{"compound": "hafnon (hafnium(IV) silicate)", "system": "Ni substituting for Hf, spin magnetic moments of 3 and 2 μB in charge states +1 and 0, respectively", "method": "DFT-HSE06", "(1+/0) defect level above the top of the valence band [eV]": 0.97, "(1+/0) defect level below the bottom of the conduction band [eV]": 6.28}